Calculated properties

We ran r2SCAN on the neutral oxygen vacancy in ThSiO<sub>4</sub> (space group I4<sub>1</sub>/amd) (36-atom cell, chemical potentials of the pure elements) and found that its formation energy is 6.32 eV. When the neutral selenium vacancy (next to 3 Sn) in SnPtS<sub>2</sub>Se<sub>2</sub> (space group P3m1) (24-atom cell, chemical potentials of the pure elements) is calculated with PET-OMat-S+D3(BJ) (machine-learned potential), the formation energy is 1.44 eV. We ran rSCAN on the neutral yttrium vacancy in YSc<sub>2</sub>AlN<sub>4</sub> (space group R3m) (32-atom cell, chemical potentials of the pure elements) (remark: doubtful: it includes the strain energy of another functional's geometry) and found that its formation energy is 8.02 eV. When a neutral Sr vacancy in Sr2HfTiO6 (space group I4/m) (40-atom cell, from the pure elements) is calculated with PBE (remark: doubtful: it includes the strain energy of another functional's geometry), the formation energy is 8.29 eV. We ran MACE-MPA-0 (machine-learned potential) on the neutral manganese vacancy in L10 PtMn (Pt-rich environment, 32 atoms per supercell) (remark: doubtful: it relaxed to a cell whose proportions differ from the given one's by over 8%) and found that its formation energy is 0.74 eV. We ran PET-OMat-S (machine-learned potential) on the neutral aluminum vacancy (11-fold site) in δ-Al<sub>3</sub>Ni<sub>2</sub> (Ni-rich environment, 30 atoms per supercell) and found that its formation energy is 1.85 eV. We ran LDA on the neutral boron vacancy (4-fold site) in B<sub>2</sub>NP (space group P3m1) (36-atom cell, chemical potentials of the pure elements) (remark: doubtful: it includes the strain energy of another functional's geometry) and found that its formation energy is 0.79 eV. When a neutral Li interstitial in In3AlO6 (space group R3) (40-atom cell, from the pure elements) is calculated with PBEsol, the formation energy is -0.26 eV. We ran LDA on a neutral hydrogen interstitial defect in WTi₃CN (space group Imm2) (30-atom cell, from the pure elements) (remark: doubtful: it includes the strain energy of another functional's geometry) and found that its formation energy is -1.02 eV. We ran PBEsol on a neutral carbon interstitial in CaMgGe<sub>2</sub>Si<sub>2</sub> (space group R3m) (24-atom cell, chemical potentials of the pure elements) and found that its formation energy is 1.89 eV. We ran LDA on neutral antisite tellurium on the selenium sublattice (site 3 of 3) in TaMoSe<sub>3</sub>Te (space group P3m1) (24-atom cell, chemical potentials of the pure elements) (remark: doubtful: it includes the strain energy of another functional's geometry) and found that its formation energy is 0.48 eV. We ran PBE on a neutral native nitrogen interstitial in Zr<sub>2</sub>CN (space group P4/mmm) (32-atom cell, chemical potentials of the pure elements) and found that its formation energy is 2.89 eV. We ran PBE on the neutral tantalum vacancy in M'-YTaO<sub>4</sub> (space group P2/c) (24-atom cell, chemical potentials of the pure elements) and found that its formation energy is 17.04 eV. When the neutral silicon vacancy (site 2 of 2) in ordered Ge<sub>0.25</sub>Si<sub>0.75</sub>O<sub>2</sub> (space group C2/m) (36-atom cell, chemical potentials of the pure elements) is calculated with SevenNet-l3i5 (machine-learned potential), the formation energy is 13.85 eV. We ran MACE-MPA-0 (machine-learned potential) on neutral antisite sulfur on the selenium sublattice in ordered CdS<sub>0.5</sub>Se<sub>0.5</sub> (space group P4/mmm) (32-atom cell, chemical potentials of the pure elements) and found that its formation energy is -0.07 eV. We ran PBE+D3(BJ) on a neutral Br interstitial in Bi2BrI5 (space group Cm) (24-atom cell, from the pure elements) (remark: doubtful) and found that its formation energy is 0.38 eV. When the neutral oxygen vacancy in zinc-blende ZnO (Zn-rich environment, 32 atoms per supercell) is calculated with PBE, the formation energy is 0.83 eV. When the neutral tellurium vacancy (site 3 of 4) in Zn<sub>3</sub>SeTe<sub>2</sub> (space group P3m1) (36-atom cell, chemical potentials of the pure elements) is calculated with LDA (remark: doubtful: it includes the strain energy of another functional's geometry), the formation energy is 3.69 eV. When a neutral native hydrogen interstitial in hexagonal H<sub>2</sub>CdO<sub>2</sub> (45-atom supercell, +1% in-plane biaxial strain, (0001)-oriented in the ordered crystal's frame, pure-element reservoirs) is calculated with LDA (remark: doubtful: it includes the strain energy of another functional's geometry), the formation energy is -0.03 eV. When the neutral nitrogen vacancy (next to 1 Hf and 5 Ti) in HfTi<sub>2</sub>N<sub>3</sub> (space group I4/mmm) (30-atom cell, chemical potentials of the pure elements) is calculated with SevenNet-l3i5 (machine-learned potential), the formation energy is 2.86 eV. When neutral antisite selenium on the sulfur sublattice (site 4 of 5) in ordered MoS<sub>1.25</sub>Se<sub>0.75</sub> (space group Pm) (24-atom cell, chemical potentials of the pure elements) is calculated with vdW-DF-cx (remark: doubtful: it includes the strain energy of another functional's geometry), the formation energy is 0.55 eV. We ran r2SCAN on a neutral Ni-on-Fe antisite (next to 6 Fe and 6 Ni) in NiFe (space group Fmmm) (32-atom cell, Ni-rich) (remark: doubtful: it includes the strain energy of another functional's geometry) and found that its formation energy is -0.31 eV. When a neutral Al interstitial in InGaAlN3 (space group P3m1) (36-atom cell, from the pure elements) is calculated with SevenNet-l3i5 (machine-learned potential), the formation energy is 1.27 eV. We ran PBE+D3(BJ) on a neutral Te vacancy (next to 3 In) in InSbSeTe2 (space group R3m) (35-atom cell, from the pure elements) (remark: doubtful) and found that its formation energy is 1.50 eV. We ran PBE on a neutral Si vacancy in Si2CN4 (space group Aea2) (28-atom cell, from the pure elements) and found that its formation energy is 11.45 eV. When the neutral aluminum vacancy (next to 11 Al, 2 Cu and 2 Pt) in PtCu<sub>3</sub>Al<sub>8</sub> (space group C222) (36-atom cell, chemical potentials of the pure elements) is calculated with PET-OMat-S (machine-learned potential), the formation energy is 1.01 eV. We ran SevenNet-0 (machine-learned potential) on neutral antisite gallium on the aluminum sublattice (site 2 of 2) in Ga<sub>2</sub>Al<sub>3</sub>P<sub>3</sub>As<sub>2</sub> (space group Imm2) (30-atom cell, chemical potentials of the pure elements) and found that its formation energy is 0.35 eV. When neutral antisite sulfur on the mercury sublattice (site 2 of 2) in ordered Cd<sub>0.6</sub>Hg<sub>0.4</sub>S (space group R3m) (30-atom cell, chemical potentials of the pure elements) is calculated with LDA (remark: doubtful: it includes the strain energy of another functional's geometry), the formation energy is 2.01 eV. We ran r2SCAN on a neutral Nb-on-Ta antisite (site 3 of 5) in Ta5NbN6 (space group Pm) (24-atom cell, from the pure elements) and found that its formation energy is 0.00 eV. We ran PBEsol on the neutral titanium vacancy (site 2 of 3) in Ti<sub>3</sub>VSi<sub>2</sub>C<sub>2</sub> (space group P3m1) (32-atom cell, chemical potentials of the pure elements) (remark: doubtful) and found that its formation energy is 5.22 eV. We ran AM05 on the neutral germanium vacancy in Ge<sub>2</sub>SiC (space group P-4m2) (32-atom cell, chemical potentials of the pure elements) (remark: doubtful: it includes the strain energy of another functional's geometry) and found that its formation energy is 1.56 eV. When neutral antisite antimony on the aluminum sublattice in InAlAsSb (space group Pmm2) (32-atom cell, chemical potentials of the pure elements) is calculated with PET-OMat-S+D3(BJ) (machine-learned potential), the formation energy is 1.53 eV.